{"compound": "elementary step RuO3(OH)* + * → RuO4* + H* on Ru(0001)", "method": "optB88-vdW//rev-vdW-DF2", "remark": "the same calculation in rev-vdW-DF2 missed its lab check", "activation energy (Ea) relative to the adsorbed reactant state [eV]": 0.97}